{"compound": "monoclinic Hf2ZrO", "space_group": "C2, no. 5", "method": "BLYP", "remark": "doubtful: it includes the strain energy of another functional's geometry", "E_mix (ref. Zr3O and Hf3O, both P6322) [meV atom⁻¹]": 3.584}